Computed values

| Crystal | Case | Theory | Remark | Eth (thermochemical, 0 K) [eV] |
|---|---|---|---|---|
| HfBr₂ + Br⁻ channel of DEA to gaseous HfBr₃ | - | B2GP-PLYP-D3(BJ)//ωB97X-D3(BJ) | not checked against measurements | 1.32 |
| the gas-phase dissociative electron attachment e⁻ + InH(OtBu) → In(OtBu) + H⁻ | - | r2SCAN-D4//ωB97X-D3(BJ) | not checked against measurements | 0.36 |
| gas-phase dissociative electron attachment e⁻ + HNiPr2 → NHiPr⁻ + iPr | parent molecule: diisopropylamine | ωB97M-V//ωB97X-D3(BJ) | not checked against measurements | 2.72 |
| ionizing collision of an electron with a free B₂(OH)₄ molecule producing HOB(OH)B(O)OH + H⁺ + 2e | parent molecule: tetrahydroxydiboron | CCSD(T)//ωB97X-D3(BJ) | not checked against measurements | 18.22 |
| gas-phase dissociative ionization e⁻ + GaMe2(nBu) → GaMe2 + nBu⁺ (rearranged) + 2 e⁻ | - | PBE0-D3(BJ)//ωB97X-D3(BJ) | not checked against measurements | 9.97 |
| the gas-phase dissociative ionization e⁻ + Si(nPr) → Si + nPr⁺ (rearranged) + 2 e⁻ | - | B2GP-PLYP-D3(BJ)//ωB97X-D3(BJ) | not checked against measurements | 9.96 |
| the gas-phase ion-pair formation e⁻ + HfCpCl3 → HfCpCl2⁺ + Cl⁻ + e⁻ | - | r2SCAN-D4//ωB97X-D3(BJ) | not checked against measurements | 8.28 |
| ionizing collision of an electron with a free ZnI₂ molecule producing ZnI + I⁺ + 2e | - | CCSD(T)//ωB97X-D3(BJ) | not checked against measurements | 13.48 |
| gas-phase ion-pair dissociation e⁻ + MoOClI → MoClI⁺ + O⁻ + e⁻ | - | CCSD(T)//ωB97X-D3(BJ) | not checked against measurements; some of this molecule's thresholds have a large triples correction | 13.68 |
| gas-phase ion-pair formation e⁻ + Si(vinyl)3 → Si(vinyl)2⁺ + C2H3⁻ + e⁻ | - | ωB97M-V//ωB97X-D3(BJ) | not checked against measurements | 9.86 |
| gas-phase dissociative ionization e⁻ + GeH3Me → GeH3⁺ + CH3 + 2 e⁻ | - | CCSD(T)//ωB97X-D3(BJ) | not checked against measurements | 11.30 |
| gas-phase dissociative electron attachment e⁻ + AlMe2(iBu) → AlMe(iBu) + CH3⁻ | - | PBE0-D3(BJ)//ωB97X-D3(BJ) | not checked against measurements | 3.44 |
| gas-phase dissociative ionization e⁻ + MoCp(CO)(NO) → MoCp(CO) + NO⁺ + 2 e⁻ | - | B2GP-PLYP-D3(BJ)//ωB97X-D3(BJ) | not checked against measurements; a ground state's spin is unsure; spin-contaminated | 13.24 |
| the gas-phase dissociative ionization e⁻ + ZnEt(OMe) → ZnEt + OCH3⁺ (rearranged) + 2 e⁻ | - | r2SCAN-D4//ωB97X-D3(BJ) | not checked against measurements | 10.88 |
| gas-phase dissociative electron attachment e⁻ + GaMe(OH)2 → Ga(OH)2 + CH3⁻ | - | ωB97M-V//ωB97X-D3(BJ) | not checked against measurements | 3.19 |
| gas-phase ion-pair dissociation e⁻ + H₂CS → HCS⁺ + H⁻ + e⁻ | - | r2SCAN-D4//ωB97X-D3(BJ) | not checked against measurements | 10.89 |
| the gas-phase ion-pair formation e⁻ + SnMe(NMe2)2 → Sn(NMe2)2⁺ + CH3⁻ + e⁻ | - | r2SCAN-D4//ωB97X-D3(BJ) | not checked against measurements | 7.94 |
| gas-phase dissociative electron attachment e⁻ + BH(NHMe)2 → B(NHMe)2 + H⁻ | - | CCSD(T)//ωB97X-D3(BJ) | not checked against measurements | 3.87 |
| gas-phase dissociative ionization e⁻ + MoCp(NH2) → Mo(NH2) + Cp⁺ + 2 e⁻ | - | ωB97M-V//ωB97X-D3(BJ) | not checked against measurements; a structure keeps a stray imaginary mode | 12.18 |
| the gas-phase dissociative ionization e⁻ + YF2 → YF + F⁺ + 2 e⁻ | - | CCSD(T)//ωB97X-D3(BJ) | not checked against measurements | 23.50 |
| gas-phase ion-pair formation e⁻ + Ru(Me-amd)2 → Ru(Me-amd)⁺ + Me-amd⁻ + e⁻ | Me-amd: N,N'-dimethylacetamidinato | PBE0-D3(BJ)//ωB97X-D3(BJ) | not checked against measurements | 8.47 |
| gas-phase dissociative electron attachment e⁻ + GeMe3(tBu) → GeMe2(tBu)⁻ + CH3 | - | r2SCAN-D4//ωB97X-D3(BJ) | not checked against measurements | 1.90 |
| the gas-phase dissociative ionization e⁻ + CBrI3 → CBrI2⁺ + I + 2 e⁻ | - | CCSD(T)//ωB97X-D3(BJ) | - | 9.15 |
| ionizing collision of an electron with a free TaOBr₂ molecule producing TaBr₂ + O⁺ + 2e | - | r2SCAN-D4//ωB97X-D3(BJ) | not checked against measurements; a ground state's spin is unsure | 21.95 |
| the gas-phase dissociative ionization e⁻ + GaMe(nBu) → Ga(nBu) + CH3⁺ + 2 e⁻ | - | PBE0-D3(BJ)//ωB97X-D3(BJ) | not checked against measurements | 11.50 |
| NH₂⁺ + As(NH₂)₂ + 2e⁻ fragmentation channel of gas-phase As(NH₂)₃ under electron impact | - | PBE0-D3(BJ)//ωB97X-D3(BJ) | not checked against measurements | 13.99 |
| gas-phase dissociative ionization e⁻ + IrCp(CO)2 → IrCp(CO)⁺ + CO + 2 e⁻ | - | PBE0-D3(BJ)//ωB97X-D3(BJ) | not checked against measurements | 10.04 |
| gas-phase ion-pair formation e⁻ + NHiPr → NiPr⁺ (rearranged) + H⁻ + e⁻ | parent molecule: isopropylaminyl radical | CCSD(T)//ωB97X-D3(BJ) | not checked against measurements | 9.41 |
| gas-phase dissociative electron attachment e⁻ + ZnMe(NEtMe) → ZnMe⁻ + NEtMe | - | B2GP-PLYP-D3(BJ)//ωB97X-D3(BJ) | not checked against measurements | 2.26 |
| dissociative ionization of gas-phase NiOI by electron impact to give NiO⁺ + I + 2e⁻ | - | PBE0-D3(BJ)//ωB97X-D3(BJ) | not checked against measurements | 11.57 |
| dissociative attachment process e + PO₂F → F + PO₂⁻ in the gas phase | - | B2GP-PLYP-D3(BJ)//ωB97X-D3(BJ) | not checked against measurements | 1.74 |
| dissociative attachment process e + CBr₃I → I + CBr₃⁻ in the gas phase | - | PBE0-D3(BJ)//ωB97X-D3(BJ) | not checked against measurements | -0.60 |